First-principles data

* orthorhombic HfGeSi$_{2}$O$_{8}$ (P222$_{1}$, No. 17): MACE-MPA-0 (machine-learned potential) highest Γ-point phonon frequency of the simulation cell 935.5 1/cm, relative energy E$_{rel}$ (reference: C222 ordering) -21.27 meV atom⁻¹
* Zn3SSeTe (P3m1), -0.75% biaxial strain in the (0001) plane: PBE+D3(BJ) average volume per atom 23.0 A^3/atom